Crystal, Space group, Method, Remark, Result
SrMg3GeN4, Cm, r²SCAN, -, effective mass of electrons 0.28 m_e
Ba6Co6O16F, Cm, r2SCAN+U, -, average Ba Bader charge 1.62 e; average Co Bader charge 1.59 e; average O Bader charge -1.15 e; average F Bader charge -0.86 e
InGa2Te4, P-42m, r2SCAN+rVV10, -, shortest Ga–Te bond length 2.70 Å; shortest In–Te bond length 2.82 Å
V4GaGeN2, P-6m2, r²SCAN, -, V 3d orbital occupancy per atom 3.8; occupied V 3d band centre relative to E_F -2.60 eV; Ga 4s orbital occupancy per atom 1.2; occupied Ga 4s band centre relative to E_F -6.60 eV; Ga 4p orbital occupancy per atom 2.3; occupied Ga 4p band centre relative to E_F -3.38 eV
BaMg3Ga, P21/m, r²SCAN, -, electric field gradient V_zz at Ba 8.45 ×10²¹ V/m²; EFG asymmetry parameter η at the Ba site 0.43; absolute value of the nuclear quadrupole coupling constant of barium 48.2 MHz; Ba NQR frequency ν_NQR (highest line) 24.9 MHz; electric field gradient V_zz at Ga -2.65 ×10²¹ V/m²; EFG asymmetry parameter η at the Ga site 0.77
wurtz-stannite Cu2CdSiSe4, -, r²SCAN, -, bulk modulus divided by modulus of rigidity 2.58; P-wave velocity V_P 4.31 km s⁻¹; speed of sound (transverse waves) 2.18 km s⁻¹; average acoustic velocity 2.44 km s⁻¹; Debye temperature 258 K; κ_min 0.61 W/m·K
MgZn2-type ScRe2, -, r²SCAN, -, reflectivity (450 nm) 54 %; reflectivity (550 nm) 63 %; reflectivity (633 nm) 64 %; reflectivity (650 nm) 64 %
LaTaN3, Cm, r²SCAN, -, electron DOS effective mass 0.88 m_e; N_c at 300 K 2.1e+19 cm⁻³; ΔE to next CB 1.07 eV; hole effective mass 2.5 m_e; density of states effective mass of holes 4.4 m_e; effective density of states in the valence band at 300 K 2.3e+20 cm⁻³
La2Pt6ZnB, R-3m, r²SCAN, -, absolute value of the nuclear quadrupole coupling constant of zinc 29.5 MHz; Zn NQR frequency ν_NQR (highest line) 8.85 MHz; electric field gradient V_zz at B -0.20 ×10²¹ V/m²; EFG asymmetry parameter η at the B site 0.00; absolute value of the nuclear quadrupole coupling constant of boron 0.195 MHz; B NQR frequency ν_NQR (highest line) 0.098 MHz
Sr2Co2O5, P4/mmm, HSE06, -, calculated bandgap energy 2.53 eV
Ba2Bi, Pnma, r2SCAN+rVV10, -, average Ba Bader charge 0.94 e; average Bi Bader charge -1.88 e
SrF, Fddd, r²SCAN, -, imaginary part of the dielectric constant due to interband transitions at 0.5 eV 27; imaginary part of the dielectric constant due to interband transitions at 0.75 eV 22; imaginary part of the dielectric constant due to interband transitions at 1 eV 17; imaginary part of the dielectric constant due to interband transitions at 1.25 eV 9.0; imaginary part of the dielectric constant due to interband transitions at 1.5 eV 6.6; imaginary part of the dielectric constant due to interband transitions at 2 eV 2.0
K3PaBr6, P21/c, r2SCAN+rVV10, -, effective mass of electrons 2.20 m_e
Tl4MnIn3S8, R-3m, r²SCAN, -, shortest Mn–S bond length 2.56 Å; shortest In–S bond length 2.64 Å; shortest Tl–S bond length 3.16 Å
BaPtGa3, I4mm, r²SCAN, -, "bare intraband plasma frequency ħω_p 5.14 eV; minimum principal-axis bare plasma energy ħω_p,min 4.12 eV; lowest plasmon energy 11.97 eV; LSPR quality factor −ε′/ε″ (λ = 633 nm) 0.82; solar absorptance at zero transmittance 35 %; T_lum (film thickness 10 nm) 30 %"
CsAlTe3, P21/c, r2SCAN+rVV10, -, Cs 5p orbital occupancy per atom 6.0; occupied Cs 5p band centre relative to the VBM -8.66 eV; Al 3p orbital occupancy per atom 1.9; Te 5s orbital occupancy per atom 1.8; occupied Te 5s band centre relative to the VBM -10.73 eV; Te 5p orbital occupancy per atom 4.5
Ca3BiO6, R-3, r²SCAN, -, ρλ product along the least favorable axis 50.1 ×10⁻¹⁶ Ω m²; current spin polarisation P -100 %
monoclinic Y2O3, C2/m, r²SCAN, -, Bader volume averaged over Y sites 12.5 Å^3; Bader volume averaged over O sites 14.6 Å^3
LiOH, P4/nmm, r2SCAN+rVV10, -, elastic stiffness C11 76.7 GPa; elastic stiffness C12 17.5 GPa; elastic stiffness C13 12.6 GPa; elastic stiffness C33 25.1 GPa; elastic stiffness C44 2.9 GPa; elastic stiffness C66 41.6 GPa
Hf3Co2Si3, Cmcm, r²SCAN, "metallic, and in good metals electrons carry most of the heat", bulk modulus divided by modulus of rigidity 1.58; P-wave velocity V_P 5.66 km s⁻¹; speed of sound (transverse waves) 3.32 km s⁻¹; average acoustic velocity 3.68 km s⁻¹; Debye temperature 444 K; κ_min 1.1 W/m·K
CsNaAsCl6, P312, HSE06, -, calculated min. direct gap 1.05 eV
Ba2Au2BiSb, P-6m2, r2SCAN+rVV10, -, electric field gradient V_zz at Ba -0.47 ×10²¹ V/m²; EFG asymmetry parameter η at the Ba site 0.00; absolute value of the nuclear quadrupole coupling constant of barium 2.66 MHz; Ba NQR frequency ν_NQR (highest line) 1.33 MHz; electric field gradient V_zz at Bi -57.8 ×10²¹ V/m²; EFG asymmetry parameter η at the Bi site 0.00
marcasite-type RuSb2, -, r²SCAN, -, m_e* along a 0.54 m_e; electron mass parallel to the c-axis 0.60 m_e; electron effective mass along the b axis 1.8 m_e
AuInSb2, P2/m, r2SCAN+rVV10, -, Au 5d orbital occupancy per atom 9.6; occupied Au 5d band centre relative to E_F -5.18 eV; In 5s orbital occupancy per atom 1.6; occupied In 5s band centre relative to E_F -4.71 eV; In 5p orbital occupancy per atom 1.6; Sb 5s orbital occupancy per atom 1.7